optB88-vdW on rev-vdW-DF2 geometries predicts that an ordered monolayer of the thiol C11H24S (R-SH → RS* + ½ H2, R = undecyl) on clean copper (100) surface (5.26 molecules per nm², 2 per cell) (remark: not checked against measurements; noisy by about 0.05 eV) has a substrate work function before coating of 4.83 eV.